ScInO3 (space group P63/mmc, hexagonal) (+1.5% biaxial (0001) strain at constant perpendicular cell length) was studied in GGA-PBEsol, where its energy relative to the unstrained cell equals 6.899 meV/atom and its mean in-plane stress, positive in tension equals 6.098 GPa.
Within GGA-PBE, NiSrBaAsO6 (space group I-4m2, tetragonal) is found to have a calculated band gap of 0.0 eV.
MnVBe (space group Ama2, orthorhombic) (+1.5% biaxial (001) strain at constant perpendicular cell length) was studied in AM05, where its density of states within about 0.4 eV of the Fermi level equals 0.858 states/eV per atom.
IrRuTi2O8 (space group Cmm2, orthorhombic) (-3% uniaxial deformation along [010]) was studied in GGA-PBE, where its longest distance from Ti to its first shell of neighbours equals 2.072 Å and its mean transverse strain equals 0.844 %.